Computed values

monoclinic Ni3Ag (C2/m, monoclinic) by MACE-MPA-0 (machine-learned potential) -> max. Γ phonon freq. (computed cell) 263.3 1/cm
orthorhombic TlIn4IBr4 (Imm2, orthorhombic) by PET-MAD-S 1.6 (machine-learned potential) -> max. Γ phonon freq. (computed cell) 106.5 1/cm, mixing energy relative to TlIn4I5 and TlIn4Br5 in the Immm structure 4.177 meV atom⁻¹
LiAuF2 (R-3m) by SevenNet-l3i5+D3(BJ) (machine-learned potential) -> max. Γ phonon freq. (computed cell) 420.9 1/cm
AlIn3SnO8 (Cm) by DFT (r2SCAN) -> max. Γ phonon freq. (computed cell) 777.9 1/cm, mixing energy relative to In4SnO8 and Al4SnO8 in the C2/m structure 5.058 meV atom⁻¹
monoclinic InSbSe3 (P21/m, monoclinic) by r2SCAN+D3(BJ) -> max. Γ phonon freq. (computed cell) 220.8 1/cm
orthorhombic MnTe (manganese monotelluride) (Cmc21, orthorhombic) by PET-OMat-S (machine-learned potential) (remark: doubtful) -> max. Γ phonon freq. (computed cell) 183.1 1/cm
TiNbC (Cm) by SevenNet-0 (machine-learned potential) -> max. Γ phonon freq. (computed cell) 629.7 1/cm
monoclinic ordered Mg0.2Zn0.8S0.6Te0.4 (Cm, monoclinic) by DFT (PBEsol) -> max. Γ phonon freq. (computed cell) 343.7 1/cm
2H-CrS2 (P63/mmc) by rVV10 -> max. Γ phonon freq. (computed cell) 487.5 1/cm
SnSiGe4N8 (Pm) by DFT (r2SCAN) -> max. Γ phonon freq. (computed cell) 958.5 1/cm, mixing energy relative to SnSi5N8 and SnGe5N8 in the Pm structure 20.30 meV atom⁻¹
monoclinic CoSiP2 (C2, monoclinic) by MACE-MPA-0 (machine-learned potential) -> max. Γ phonon freq. (computed cell) 374.6 1/cm
monoclinic CuCo2Ni2 (C2/m, monoclinic) by MACE-MPA-0 (machine-learned potential) -> max. Γ phonon freq. (computed cell) 276.8 1/cm
orthorhombic LaRhC2 (Amm2, orthorhombic) by SevenNet-l3i5 (machine-learned potential) -> max. Γ phonon freq. (computed cell) 1422 1/cm
monoclinic BaSrScSbO6 (Cm, monoclinic) by hybrid DFT (HSE06) -> max. Γ phonon freq. (computed cell) 789.0 1/cm
tetragonal cuprous mercuric iodide by BEEF-vdW -> max. Γ phonon freq. (computed cell) 114.6 1/cm
tetragonal SrCaAuSb (I-4m2, tetragonal) by DFT (PBEsol) -> max. Γ phonon freq. (computed cell) 189.3 1/cm, mixing energy relative to Sr2AuSb and Ca2AuSb in the Fm-3m structure 13.45 meV atom⁻¹